First-principles data

## CsPbI2Br perovskite (space group P4/mmm, tetragonal)
HSE06@PBE results
theoretical band gap: 1.94 eV

## CoRh2CuAl8 (space group Cmmm, orthorhombic), lattice parameters set to TiRh2CuAl8 values
GGA-PBE results
theoretical band gap: 0.00 eV

## Nb2Si2CGe3 (space group Amm2)
GGA-PBE results
theoretical band gap: 0.00 eV

## CdHfAs2O8 (space group I-4m2, tetragonal), -2.4% isotropic strain within the (001) plane
mBJ results
theoretical band gap: 4.53 eV